Computed values

Crystal; System; Theory; Remark; Shortest Mo-Mo distance in the cluster [Å]; Distance to the nearest surface Si atom [Å]; qB(cluster) [e]; μ_spin(cluster), Hirshfeld [Bohr magnetons]; Adhesion energy from a single-point free-cluster reference at the supported geometry (positive if bound) [eV]
4-atom Mo cluster on the bare, p(2×2)-reconstructed Si(100) surface with buckled dimers; most favorable stacked or standing-up configuration; r²SCAN+rVV10; an atom lies within the surface; 2.33; 2.45; 1.29; 0.7; 13.01